First-principles data

Compound & Symmetry & System & Theory & Remark & Work function [eV] \\
\hline
Mg8Pd2Sn3 & Cmmm & (100) surface, 4.3 Å film & DFT-r2SCAN & - & 3.6 \\
Y$_{2}$SiSe & R$\bar{3}$m & (11$\bar{2}$0)-oriented surface, 8.1 Å film & DFT (LDA) & - & 3.6 \\
La$_{2}$Ru$_{2}$Al intermetallic & Immm & (100)-oriented surface, 8.0 Å film & r²SCAN+SOC & - & 3.1 \\
strontium palladium copper arsenide (Sr$_{2}$PdCuAs$_{2}$) & P$\bar{6}$m2 & (11$\bar{2}$0)-oriented surface, 4.2 Å film & DFT-PBEsol & - & 3.8 \\
Mg$_{3}$Ga$_{2}$Al intermetallic & Ibam & (010)-oriented surface, 7.1 Å film & DFT-PBEsol & - & 3.6 \\
EuZn$_{2}$Sn$_{2}$ intermetallic & P4/nmm & (100)-oriented surface, 4.5 Å film & PBEsol+SOC & - & 4.1 \\
CaLa$_{2}$Pt$_{2}$ intermetallic & P4/mbm & (100)-oriented surface, 4.0 Å film & DFT-HSE06 & - & 2.2 \\
tungsten boride (WB) & - & (100) slab, about 10 Å thick, with Fe for the outermost W & DFT-r2SCAN & doubtful & 4.5 \\
Sc2SeS & R3m & (11-20) surface, 7.3 Å film & DFT-PBEsol & - & 3.3 \\
WMo2Cr & P4mm & (110) surface, 6.5 Å film & DFT-r2SCAN & - & 4.8 \\
MgRh$_{3}$In$_{2}$ intermetallic & Cmmm & (010)-oriented surface, 6.7 Å film & v2-sregTM & - & 4.5 \\
Sc3S2 & R-3c & (0001) surface, 8.8 Å film & mBEEF & - & 4.2 \\
Ta$_{2}$BSe$_{2}$ & R$\bar{3}$m & 2D slab, 1 layer & r²SCAN+D3(BJ) & doubtful & 5.3 \\
Pd4Ag & R-3m & (10-11) surface, 4.8 Å film & r²SCAN+SOC & - & 5.0 \\
Nb$_{4}$Ru$_{5}$Zn intermetallic & P4/mmm & (110)-oriented surface, 4.4 Å film & r²SCAN+D3(BJ)-ATM & - & 4.5 \\
La6RuTe5 & C2/m & (100) surface, 11.0 Å film & DFT-PBEsol & - & 2.8 \\
vanadium iron antimonide (VFeSb) & P6$_{3}$/mmc & (11$\bar{2}$0)-oriented surface, 8.7 Å film & r²SCAN+rVV10 & doubtful: the result may owe much to the strain of another method's geometry & 4.4 \\
palladium phosphide (Pd$_{2}$P) & Fm$\bar{3}$m & (111)-oriented surface, 9.8 Å film & DFT-r2SCAN & - & 4.3 \\
CaTaIr & P4/nmm & (101) surface, 3.7 Å film & DFT-PBEsol & - & 3.7 \\
Ta$_{5}$Mo$_{2}$ intermetallic & I4/mmm & (100)-oriented surface, 8.1 Å film & DFT-HSE06 & - & 3.8 \\
NbWGe2Si2 & C2/m & (100) surface, 4.1 Å film & optB88-vdW & - & 4.6 \\
Ru$_{2}$Rh intermetallic & P$\bar{3}$m1 & (10$\bar{1}$1)-oriented surface, 9.2 Å film & DFT-PBEsol & - & 5.0 \\
indium bismuth selenide (InBiSe$_{2}$) & R$\bar{3}$m & (10$\bar{1}$0)-oriented surface, 8.5 Å film & HISS+SOC & - & 4.2 \\
Sc$_{4}$RhAu$_{2}$Ag intermetallic & R$\bar{3}$m & (11$\bar{2}$0)-oriented surface, 4.7 Å film & DFT-PBEsol & - & 3.5 \\